DFT results

HSE run on CdBe4Te5 [I-4m2], uniaxial strain ∥ [001]: -0.8% finished: computed smallest direct gap = 2.442 eV, energy relative to the unstrained cell = 0.344 meV/atom, uniaxial stress, positive in tension = -0.556 GPa